We ran DFT (r2SCAN) on Ba₃Pd₂Sn₄ (C2/m) and found that its EFG tensor eigenvalue Vzz for Pd is 6.24 ×10²¹ V/m², its EFG asymmetry (Pd) is 0.78, its Pd quadrupolar coupling constant CQ (absolute value) is 99.6 MHz and its highest-frequency Pd NQR line is 27.3 MHz.